crystal & system & functional & remark & result \\
\hline
amorphous SiO2 with 4.1 OH per nm² & reaction O-H* + SiCl4 → O-SiCl3* + HCl (first ligand exchange), 1.45 nm² cell & r²SCAN+rVV10 & this method missed its lab check on barriers; one patch of a glass that a learned potential made & activation energy from the adsorbed state 1.12 eV; ΔE_TS with reactants at infinite separation as reference 0.51 eV; activation energy of the reverse reaction starting from the adsorbed products 1.21 eV; overall reaction barrier, maximum energy rise from any state to a subsequent state, including product desorption 1.12 eV \\
Si(100)-(2×1), with one Cl on each dimer atom & etch step (*Si)SiCl3 + HCl(g) → *SiH + SiCl4(g) (HCl breaking the last Si-Si back bond; once the site has reacted with 2 HCl), 1.18 nm² cell & r²SCAN+rVV10 & this method missed its lab check on barriers; a higher saddle may lie on the way; a lower path may exist; includes the strain of a crowded layer; other bonds change too & activation energy from the adsorbed state 1.73 eV; saddle-point energy relative to the separated reactants 1.56 eV; E_a,rev (from the adsorbed products) 3.51 eV; overall activation energy with desorption included, taken as the largest climb from any state to a later one 1.73 eV \\
clean β2(2×4) reconstruction of GaAs(001) & reaction H2(g) → H* + H* (dissociative adsorption) at the two atoms of one dimer (bare As and bare As), at a top dimer, A_cell = 2.55 nm² & RPBE//r²SCAN+rVV10 & r2SCAN+rVV10 missed its lab check on barriers & activation energy from the adsorbed state 2.46 eV; ΔE_TS with reactants at infinite separation as reference 2.51 eV; reverse barrier 1.39 eV; E_a,overall (largest energy increase from any state to a later one) 2.51 eV \\
bare TiN(100) facet & reaction RuCp2 → Ru(C5H5)* + C5H5* (dissociative adsorption), cell cross-section 1.16 nm² parallel to the surface & RPBE//r²SCAN+rVV10 & r2SCAN+rVV10 missed its lab check on barriers; a barrierless path may exist; a higher saddle may lie on the way; its electronic state is in doubt; the saddle covers only a later part of the step & activation energy from the adsorbed state 2.03 eV; E_a,overall (largest energy increase from any state to a later one) 2.36 eV \\
(0001)-oriented β-Si3N4 surface exposing 6.0 Si-H sites/nm² and 6.0 NH sites/nm² & reaction Si-H* + RuO4 → Si-(RuO4·H)*, cell footprint 1.50 nm² & optB88-vdW//r²SCAN+rVV10 & r2SCAN+rVV10 missed its lab check on barriers; an electron probably moves on adsorption & activation barrier from the adsorbed state 0.33 eV \\
otherwise clean GaN(11-20) & reaction H2O(g) + H* → OH* + H2(g) (exchange with a surface group; the molecule's H atom bonds to the surface group's H atom, and the rest of the molecule stays on the surface) at a surface Ga atom, calculated in a cell of 1.14 square nanometers & r²SCAN+rVV10 & not checked against measurements; the barrier may be largely the molecule's release from another site & activation energy from the adsorbed state 1.83 eV; saddle-point energy relative to the reactant asymptote 0.05 eV; E_a,rev (from adsorbed products) 0.79 eV \\
BPSG with an atomic ratio B:P:Si = 3:2:14 (modeled as Si28B6P4O75) & reaction P=O + NH3 → P(NH2)-OH of one molecule with one P=O bond, via the lowest-energy TS located among the bonds studied & r²SCAN on r²SCAN+rVV10 geometries & barely checked against measurements; the glass is a bond-switching model; probably about 0.2 eV too low, to judge by coupled cluster on molecules & activation barrier ΔE‡ referenced to the molecule's most stable precursor state at the bond 1.51 eV \\
amorphous Al2O3 surface with an OH density of 7.2 nm⁻² & reaction C4H7O2* + H* → C3H8 + CO2* at a full inhibitor layer of butanoic acid (bound by nPrCOOH + OH* → C4H7O2* + H2O; 4.5 per nm²), cell footprint 1.11 nm² & HSE06-D3(BJ)//r²SCAN+rVV10 & r2SCAN+rVV10 missed its lab check on layers' densities and losses; one patch of a glass that a learned potential made; the slab has a lower form & activation barrier 2.78 eV \\
dimerized Si0.5Ge0.5(100)-2×1 with one H adsorbed at each end of every dimer & reaction Si-H* + SiMe3(NMe2) → Si-SiMe3* + HNMe2 (ligand exchange on a hydrogen-ended surface), cell cross-section 1.22 nm² parallel to the surface & r²SCAN+rVV10 & not checked against measurements; one random arrangement of the alloy & activation energy from the adsorbed state 1.17 eV; ΔE_TS with reactants at infinite separation as reference 0.73 eV; activation energy of the reverse reaction starting from the adsorbed products 0.94 eV; overall reaction barrier, maximum energy rise from any state to a subsequent state, including product desorption 1.17 eV \\
amorphous TiO2 with 4.1 OH per nm² & reaction BuPO3H2* → BuPO3H2 at a full inhibitor layer of butylphosphonic acid (bound by BuPO3H2 + OH* → PC4H10O3* + H2O; 3.4 per nm²), 1.46 nm² cell & rev-vdW-DF2//r²SCAN+rVV10 & r2SCAN+rVV10 missed its lab check on layers' densities and losses; from a constrained structure, not a true saddle; one patch of a glass that a learned potential made & activation barrier 0.04 eV \\
H-terminated Ge(111) & reaction PH3(g) + H* → PH2* + H2(g) (exchange with a surface group; the two bonds swap partners) at a surface Ge atom, cell cross-section 1.25 nm² parallel to the surface & HSE06-D3(BJ)//r²SCAN+rVV10 & not checked against measurements & activation energy from the adsorbed state 2.05 eV; ΔE_TS with reactants at infinite separation as reference 1.83 eV; activation energy of the reverse reaction starting from the adsorbed products 2.31 eV; overall reaction barrier, maximum energy rise from any state to a subsequent state, including product desorption 2.05 eV \\
amorphous HfO2 surface with an OH density of 6.7 nm⁻² & reaction [C6H6N]* + MoCl5 → Cl* + [C6H6N]MoCl4 at a full inhibitor layer of aniline (bound by aniline + OH* → C6H6N* + H2O; 4.2 per nm²), cell footprint 1.19 nm² & optB88-vdW//r²SCAN+rVV10 & not checked against measurements; from a constrained structure, not a true saddle; one patch of a glass that a learned potential made; the adsorbed precursor is ionized, so this holds only at about one per cell & activation barrier from the adsorbed state 1.19 eV \\